Th2Sn3Bi3 [R-3m], +3% uniaxial strain along [0001]; DFT (PBEsol); mean atomic volume: 27.9 Å³/atom
monoclinic LiVO3 [C2/c], -1.5% uniaxial strain along [001]; PET-MAD-S 1.6 (machine-learned potential); mean atomic volume: 11.6 Å³/atom